Computed values

Q: What does r2SCAN give for the (10-12) facet of C40 tantalum disilicide?
A: The surface energy is 2.27 J/m².

Task: estimate the r2SCAN result for the (100) surface of Hf2TiN in Cmmm.
Answer: surface energy 1.88 J/m²

Task: estimate the r2SCAN result for the (031) facet of Sr3Mg7Ga4 in Immm.
Answer: surface energy 0.79 J/m²

Task: estimate the r²SCAN+rVV10 result for the (010) facet of HgTeSe2 in P2_1 (remark: may be polar).
Answer: surface energy 0.34 J/m²

Q: What does r2SCAN give for the (112) facet of Au2Cd3 in I4/mmm (remark: perhaps lowered by a distortion)?
A: The surface energy is 0.64 J/m².

Task: estimate the r2SCAN result for the (0001) facet of GdCo3B2 in P6/mmm.
Answer: surface energy 2.29 J/m²

Task: estimate the r2SCAN result for the (21-30) facet of TbPd2Cu3 in P6/mmm.
Answer: surface energy 1.64 J/m²

Q: What does r2SCAN give for the (013) facet of Sr4Ag3Mn2O4S4 in Ibam?
A: The surface energy is 0.81 J/m².

Q: What does r²SCAN+rVV10 give for the (010) facet of MgNiIn4 in Cmcm (no spin)?
A: The surface energy is 0.83 J/m².

Q: What does r2SCAN give for the (100) facet of ordered Mg0.6Hg0.4Se in Imm2?
A: The surface energy is 0.39 J/m².

Task: estimate the r2SCAN result for the (001) facet of TiW2 in Fmmm.
Answer: surface energy 2.77 J/m²

Task: estimate the r2SCAN result for the (110) facet of NiTaO4 in P2/c.
Answer: surface energy 1.10 J/m²

Task: estimate the r2SCAN result for the (01-2) facet of Li4BiFeTe2O12 in P1.
Answer: surface energy 0.93 J/m²

Q: What does r2SCAN give for the (130) surface of CsAlTiO4 in Imm2 (remark: may be polar)?
A: The surface energy is 0.96 J/m².

Q: What does r2SCAN give for the (010) facet of RbLiZn3O4 in Cm?
A: The surface energy is 0.94 J/m².

Q: What does r²SCAN+rVV10 give for the (010) facet of Ba5Sb2O2 in Ima2?
A: The surface energy is 0.58 J/m².

Q: What does r2SCAN give for the (102) facet of Hf2Ni3As3 in Pnma (no spin) (remark: perhaps lowered by a distortion)?
A: The surface energy is 1.24 J/m².

Task: estimate the r²SCAN+D4 result for the (01-15) surface of BiAs in R3m.
Answer: surface energy 0.48 J/m²

Task: estimate the r2SCAN result for the (203) facet of Y4Ni3Al16 in P4/mmm (no spin).
Answer: surface energy 1.43 J/m²

Q: What does r²SCAN+rVV10 give for the (11-2) facet of Tl3S2 in Pm?
A: The surface energy is 0.36 J/m².

Q: What does r2SCAN give for the (110) facet of MoGeSi in I4mm?
A: The surface energy is 2.07 J/m².

Task: estimate the r²SCAN+rVV10 result for the (10-17) facet of TlSn4Se8 in R-3m.
Answer: surface energy 0.29 J/m²

Q: What does PBEsol give for the (111) surface of PtSn4 in Ccce?
A: The surface energy is 0.69 J/m².

Q: What does r2SCAN give for the (131) surface of TiW5 in Cmmm?
A: The surface energy is 3.26 J/m².

Q: What does r²SCAN+rVV10 give for the (110) facet of dirubidium pentasulfide in P2_12_12_1?
A: The surface energy is 0.26 J/m².

Task: estimate the r2SCAN result for the (001) surface of Mg3CuGa3 in C2/m.
Answer: surface energy 0.88 J/m²

Q: What does PBEsol give for the (301) facet of La4SnBi2 in I-42d?
A: The surface energy is 0.88 J/m².

Task: estimate the r²SCAN+rVV10 result for the (101) surface of Y3AuO in Pnma.
Answer: surface energy 1.48 J/m²

Q: What does r2SCAN give for the (100) facet of SrMo2O2(P2O7)2 in P2_1/c?
A: The surface energy is 0.61 J/m².

Q: What does r²SCAN+rVV10 give for the (010) surface of Ag2HgGeTe3S in Cm?
A: The surface energy is 0.44 J/m².

Q: What does r²SCAN+rVV10 give for the (11-20) surface of GeSb2Se4 in R3m?
A: The surface energy is 0.47 J/m².

Task: estimate the r2SCAN result for the (111) facet of MgCr2Te4 in Fd-3m.
Answer: surface energy 0.60 J/m²